First-principles data

We ran r2SCAN+SOC on WMo3N4 in P63mc (at 2.5 GPa) and found that its DOS within ~0.4 eV of E_F is 0.368 states/eV per atom.
We ran PBE on Mn2Ir2SnSi in Pmn21 (+1% biaxial strain in the (001) plane) and found that its DOS within ~0.4 eV of E_F is 0.507 states/eV per atom, its spin polarization ratio near the Fermi energy is -16.30 %, its maximum local spin moment is 3.599 μ_B, its strain energy is 0.963 meV/atom and its average in-plane stress (tensile positive) is 1.057 GPa.